Computed values

With optB88-vdW, we obtain for the Pb(Ca) defect (12-fold site) in Ca2AsH (space group Cmcm) (substituted fraction x = 1/16) (remark: doubtful: it includes the strain energy of another functional's geometry) a substitution energy of 2.8 eV.